Simulation summary

TASK on r²SCAN geometries gives Zn<sub>2</sub>SnO<sub>4</sub> (P<sub>4122</sub>) doped with 3.1×10^21 cm^-3 Mo on Sn sites (25% substitution) (without spin-orbit coupling, periodic arrangement of neutral dopant atoms, undoped bulk r2SCAN cell dimensions) (remark: not checked against measurements) a mean energy of the minority-spin Mo d level in the conduction band above the valence band edge of 4.58 eV, a lower band edge of the minority-spin Mo d states inside the conduction band, above E<sub>V</sub> of 3.98 eV, an upper band edge of the Mo d level (minority spin) in the CB above the VB edge of 5.20 eV, a minority-spin Mo d-level occupancy in the CB of 0.0 % and a percentage of the minority-spin Mo d level in the conduction band residing on the Mo atom of 76 %.